DFT results

Crystal, Symmetry, Case, measured, Functional, Remark, Result
YSi2, P6/mmm, "Ge substituting for Si, 12.5% Ge", -, PBEsol, -, density of states within about 0.4 eV of the Fermi level 0.516 states/eV per atom
Cd3TeSSe, Cm, -, -, Stillinger-Weber (force field), -, shear modulus (Hill average) 28.40 GPa; Young's modulus (Hill average) 71.87 GPa; highest zone-centre vibration of the computed cell 354.3 cm⁻¹; energy of mixing from Cd3S2Se and Cd3Te2Se in the Cm structure 13.57 meV/atom; Poisson's ratio (Hill average) 0.265; longitudinal speed of sound in a polycrystal 3.996 km/s
Ta2O5, Pmmn, "(010) surface, d_slab = 6.5 Å", Ta2O5 (phase not stated): electron affinity 3.3 eV, PBEsol, -, electron affinity 3.73 eV
ferroelectric orthorhombic HfO2, -, "(100) surface, d_slab = 7.8 Å", bulk HfO2 (phase not stated): smallest direct gap 5.9 eV, HSEsol, "doubtful: the cells may differ in a second way, such as a distortion that only some of them made, so their differences needn't come from the stated change", calculated smallest direct gap 5.560 eV
ordered Ge0.9Si0.1, Cm, "neutral silicon interstitial, Si-rich limit, 30-atom supercell", -, LDA, doubtful, formation energy 3.16 eV
Pt4GeSi, C2/m, "neutral Pt-on-Ge antisite, 24-atom cell", -, PBE, -, density of states within about 0.4 eV of the Fermi level 0.395 states/eV per atom
TaVN2, P-6m2, "(11-20) surface, d_slab = 4.3 Å", -, PBEsol, -, calculated band gap 0.00 eV
AlTaO4, P2/c, "(001) surface, 9.8 Å film", -, r2SCAN, -, electron affinity 3.60 eV
Si4Ge3C, P-43m, -, -, PBEsol, -, density of states within about 0.4 eV of the Fermi level 0.104 states/eV per atom
Ni2TlS2, I4/mmm, "(101) surface, 10.7 Å film", -, r2SCAN, -, surface energy 0.44 J/m²
Mo3Al8, C2/m, "Ge substituting for Al (site 1 of 4), 1 in 24", -, r2SCAN, -, lattice constant a 9.153 Å; lattice constant b 3.643 Å; lattice constant c 10.02 Å; mean distance from the doped site to its 12 nearest neighbours 2.772 Å; change in volume per atom -0.012 %
ThRh2Si2, I4/mmm, -, -, r2SCAN+rVV10, -, density of states within about 0.4 eV of the Fermi level 0.485 states/eV per atom
CoNiIn2, P4/mmm, "(110) surface, d_slab = 4.4 Å", -, SevenNet-l3i5 (machine-learned potential), -, surface energy 0.82 J/m²
TiMoS2Se2, P3m1, "substitutional bismuth impurity at the selenium site (site 1 of 4), 1 out of 12", -, PBE+D3(BJ), -, density of states within about 0.4 eV of the Fermi level 0.401 states/eV per atom
Hf2GeSiO8, I-4, "neutral hafnium vacancy defect (site 1 of 2), 24 atoms/cell", -, PBEsol, -, net spin moment of the cell 4 μB; largest spin moment on one atom 0.619 μB
ZrSb, -, "(001) film, ~8 Å thick, outermost Sb replaced by As", -, PBEsol, -, work function 3.82 eV
RbAuCl3, C2/m, -, -, revTPSS, doubtful: it includes the strain energy of another functional's geometry, formation energy -0.99 eV per atom
Ge2SiC, P3m1, "(11-20) surface, d_slab = 5.3 Å", -, PBEsol, doubtful, density of states within about 0.2 eV of the Fermi level 0.199 states/eV per atom
MoNi, P4/mmm, "(101) surface, d_slab = 8.6 Å", -, vdW-DF-cx, doubtful: it includes the strain energy of another functional's geometry, surface energy 2.86 J/m²
Mg2AuCd, Fm-3m, "(110) surface, d_slab = 7.1 Å", -, PBE+D3(BJ), -, calculated band gap 0.00 eV
PdNi4, R-3m, -, -, PBEsol, -, formation energy 0.07 eV per atom
D019 Mg0.25Cd0.75, -, "(0001) surface, d_slab = 7.5 Å", -, LDA, doubtful: it includes the strain energy of another functional's geometry, surface energy 0.71 J/m²
InGaPAs, P3m1, "(11-20) surface, 8.3 Å film", -, r2SCAN+D3(BJ), -, ionization potential 5.52 eV
BiSbTe3, R3m, "sheet, 3 layers", -, HSE06@PBE, doubtful, electron affinity 4.27 eV